Simulation summary

Within MACE-MPA-0 (machine-learned potential), ZnCaO2 (Pmmn) is found to have a volume per atom of 12 Å³/atom.

A substitutional cobalt impurity at the platinum site in PtBa3As4 (C2/m) (site fraction 1/5) was studied in PBEsol (remark: doubtful: the moment doesn't fit the electron count, so bands are partly filled on this k-mesh), where its net magnetic moment of the simulation cell (spin only) equals 0.846 Bohr magnetons and its largest local magnetic moment (spin contribution) equals 0.900 Bohr magnetons.

The (010) surface of Pd4Au3Sn2 (C2/m) (6.2 Å film) was studied in r2SCAN+D3(BJ) (remark: doubtful), where its D(E) averaged from about 0.2 eV below to about 0.2 eV above EF equals 0.333 states/eV per atom.

Within v2-sregTM, the (0001) surface of rhombohedral Ni3Se2 (R32) (4.7 Å film) is found to have an E_vac − EF of 5.3 eV.

A (100)-oriented surface of BiBaS2F (P4/nmm) (film thickness 10.3 Å) was studied in LDA, where its ionization potential (IP) equals 4.5 eV.

Within r2SCAN, As substituting for S (next to 1 Hf and 2 Zr) in a sheet of HfZrTaS6 (1 in 18) (remark: doubtful) is found to have a D(E) averaged from about 0.4 eV below to about 0.4 eV above EF of 0.305 states/eV per atom.

Within r2SCAN+D3(BJ), Cl substituting for S (site 1 of 3) in Hf2S3Se (P3m1) (1 in 12) is found to have a ΔE_sub of 0.1 eV.

Within HSE06, neutral phosphorus on the antimony site (next to 4 In) in AlIn3P2Sb2 (Amm2) (32-atom supercell, referenced to the pure elements) is found to have an E_form of -0.6 eV.

Within PET-OMAD-S (machine-learned potential), Ba6Se5 (C2/m) is found to have a bulk modulus K of 30 GPa.

Within MACE-MPA-0 (machine-learned potential), a neutral helium interstitial defect in fcc Rh (27-atom supercell, referenced to the pure elements) is found to have an E_form of 0.4 eV.

Neutral hafnium on the rhodium site in AuRhHf4 (P4/mmm) (24-atom supercell) was studied in rev-vdW-DF2, where its D(E) averaged from about 0.4 eV below to about 0.4 eV above EF equals 0.854 states/eV per atom.

Neutral indium on the phosphorus site (site 3 of 4) in In7P4Sb3 (P1) (28-atom supercell) was studied in HSE06, where its calculated electronic gap between occupied and empty levels equals 0.000 eV.

A (101) surface slab of Co2Sr3O4Cl2 (ca. 8 Å thick, outermost cobalt exchanged for nickel) was studied in GAM, where its E_vac − EF equals 4.1 eV.

A substitutional copper impurity at the silver site in AgS2 (Fmmm) (site fraction 1/10) was studied in LDA (remark: doubtful: it includes the strain energy of another functional's geometry), where its ΔE_sub equals -0.2 eV.

Within HSE06, a substitutional lead impurity at the indium site in In2ZnMg5 (C2/m) (site fraction 1/8) (remark: doubtful: it includes the strain energy of another functional's geometry) is found to have a ΔE_sub of 0.2 eV.

A neutral Ir vacancy in IrNi5 (P-62m) (36-atom cell) was studied in PBEsol, where its D(E) averaged from about 0.4 eV below to about 0.4 eV above EF equals 1.557 states/eV per atom, its spin polarization P close to the Fermi level equals -45.21 %, its net magnetic moment of the simulation cell (spin only) equals 23.07 Bohr magnetons and its largest local magnetic moment (spin contribution) equals 0.777 Bohr magnetons.